Simulation summary

formula	space group	system	functional	result
Cu3 Mg2 Ni1	#164	-	DFT-HSE06	DOS within ~0.2 eV of E<sub>F</sub> 0.347 states/eV per atom
Br4 Rb2 S1	#139	-	PET-OMat-S (machine-learned potential)	atomic volume 40.2 Å^3/atom
Cd1 Se1 Te1 Zn1	#160	-0.8% biaxial strain in the (10-10) plane	DFT-HSE06	calculated E<sub>g</sub> 1.62 eV
Cl6 Ge1 Rb1 Sc1	#149	-0.75% biaxial strain in the (10-10) plane	DSH	calculated E<sub>g</sub> 6.32 eV
As6 C6 Mn2 Ru1	#162	-	mBEEF	magnetic moment 0.67 μB/atom
ScGa5N6	P3m1	on the lattice of ScAl5N6	DFT-r2SCAN	calculated direct band gap 2.970 eV
Ag2 Lu2 O5 Se2 Sr3	#139	-	TASK	hole conductivity effective mass (directional harmonic mean) 0.944 m₀
Pb1 Sn2 Ta9	#12	-	vdW-DF-cx	DOS within ~0.4 eV of E<sub>F</sub> 0.690 states/eV per atom
S2 Se5 Te1 Ti4	#156	-	DFT (LDA)	DOS within ~0.4 eV of E<sub>F</sub> 0.414 states/eV per atom
Hf1 P2 Ti3	#107	-	PET-OMAD-S (machine-learned potential)	atomic volume 15.0 Å^3/atom
Al6 Ir1 La1	#123	-	SG4	DOS within ~0.2 eV of E<sub>F</sub> 0.357 states/eV per atom
Ag2 Ba1 S2 Se1 Sr1	#8	at 1 GPa	DFT-r2SCAN	calculated direct band gap 1.441 eV